Q: What does r2SCAN give for a regular Si atom (as a self-trapping site) near the interface of monoclinic HfO2(001) on amorphous SiO2 (a-SiO2 side, 0.6 Å from interface 1, site with 4 O nearest neighbors) (remark: one site in one model; a metastable level in HSE06; the carrier is trapped on other atoms nearby; involves a charge at which the stack's own anions bond to each other; the same calculation in HSE06 missed its lab check)?
A: The thermodynamic transition level ε(+2/+1) referenced to the valence band maximum of monoclinic HfO2 is 0.33 eV.